According to harmonic transition-state theory on optB88-vdW//rev-vdW-DF2, the bond-breaking step that turns adsorbed SiF2I into adsorbed SiF2 plus iodine adatom on Co/Si-terminated CoSi2(110) (remark: the same calculation in rev-vdW-DF2 missed its lab check on barriers) has a log10 of the forward rate constant in s⁻¹ (200 °C) of 11.7, a log10 of the forward rate constant in s⁻¹ (300 °C) of 11.9, a log10 of the forward rate constant in s⁻¹ (400 °C) of 12.1 and a log10 of the backward rate constant in s⁻¹ (300 °C, per site at unit coverages) of 12.4.
At the DFT-LDA level, the Σ5 (210)[001] symmetric tilt GB in CsCl-type RuAl with Co on Al sites (solute concentration per unit boundary area: 2.51 nm⁻²) (remark: the functionals differ on the solute's moment) shows a magnetic moment of the Co solute of 1.11 μB.